r2SCAN+rVV10, for the best-conducting or the mean polarisation run on NaSc3S4 (R-3m) finished: energy of the lowest plasmon for the best-conducting or the mean polarisation = 1.89 eV
r2SCAN, for the best-conducting or the mean polarisation run on cubic Mg3GaN (Pm-3m, cubic) (remark: above a zero of ε1 at 2.77 eV that is too damped to count) finished: energy of the lowest plasmon for the best-conducting or the mean polarisation = 12.17 eV
r2SCAN, for the best-conducting or the mean polarisation run on monoclinic HfNb2Te9 (P21/m, monoclinic), wavelength: 633, thickness: 10 (remark: above a zero of ε1 at 2.02 eV that is too damped to count) finished: energy of the lowest plasmon for the best-conducting or the mean polarisation = 18.09 eV
r2SCAN, for the best-conducting or the mean polarisation run on Sr8Ni7H24 (I4/mmm) finished: energy of the lowest plasmon for the best-conducting or the mean polarisation = 1.97 eV
r2SCAN, for the best-conducting or the mean polarisation run on monoclinic Na3Zr4Se7 (C2/m, monoclinic) (remark: above a zero of ε1 at 1.27 eV that is too damped to count) finished: energy of the lowest plasmon for the best-conducting or the mean polarisation = 17.88 eV
r2SCAN+rVV10, for the best-conducting or the mean polarisation run on K2AgAu2 (Immm) finished: energy of the lowest plasmon for the best-conducting or the mean polarisation = 6.58 eV
r2SCAN, for the best-conducting or the mean polarisation run on orthorhombic NiAlSi (Cmce, orthorhombic) (remark: above a zero of ε1 at 1.80 eV that is too damped to count) finished: energy of the lowest plasmon for the best-conducting or the mean polarisation = 18.61 eV
r2SCAN, for the best-conducting or the mean polarisation run on Ti8O5N3F8 (P4/mmm) (remark: above a zero of ε1 at 0.80 eV that is too damped to count) finished: energy of the lowest plasmon for the best-conducting or the mean polarisation = 2.03 eV